formula  space group  functional  average Na Bader charge [e]  average Pd Bader charge [e]  average N Bader charge [e]  average O Bader charge [e]
Na2Pd(NO3)4  P21/c  r2SCAN  0.92  1.04  0.90  -0.54